| crystal | symmetry | system | theory | remark | result |
|---|---|---|---|---|---|
| Na6AsPO8 | P23, no. 195 | at 5 GPa | RPBE | doubtful | hole mass (harmonic mean over directions) 4.363 m_e |
| yttrium niobate | Cmmm, no. 65 | - | GGA-PBEsol | - | hole mass (harmonic mean over directions) 2.228 m_e |
| yttrium indium oxide | R32, no. 155 | - | GGA-PBEsol | doubtful | hole mass (harmonic mean over directions) 1.761 m_e |
| W2SSe3 | P3m1 | -1.5% uniaxial strain along [1-100], other dimensions held | PBE+D3(BJ) | - | hole mass (harmonic mean over directions) 0.815 m_e; energy relative to the unstrained cell 3.088 meV/atom; uniaxial stress, positive in tension -3.381 GPa |
| HfGeO4 | P-421m | - | PBE+U | - | hole mass (harmonic mean over directions) 1.891 m_e |
| Li2HfWO6 | C2, no. 5 | -1.6% uniaxial strain along [001] | GGA-PBE | doubtful | hole mass (harmonic mean over directions) 1.637 m_e |
| Ca2AuN | Fm-3m, no. 225 | at 10 GPa | LAK | - | hole mass (harmonic mean over directions) 0.268 m_e |
| NaCl-type sodium bromide | - | at 6 GPa | GGA-PBE | - | hole mass (harmonic mean over directions) 0.829 m_e |
| La4Y2O9 | C2/m, no. 12 | - | GGA-PBEsol | - | hole mass (harmonic mean over directions) 1.888 m_e |
| Nb2MnCoSb2 | R3m | - | GGA-PBE | - | hole mass (harmonic mean over directions) 0.620 m_e; shear modulus (Hill average) 77.18 GPa; Young's modulus (Hill average) 199.6 GPa; elastic constant C11 258.0 GPa; elastic constant C12 106.9 GPa |
| Cd2HgZnSe4 | Cm, no. 8 | - | r²SCAN | - | hole mass (harmonic mean over directions) 0.457 m_e |
| SnGe5N8 | R-3m, no. 166 | - | GGA-PBE | doubtful | hole mass (harmonic mean over directions) 0.837 m_e |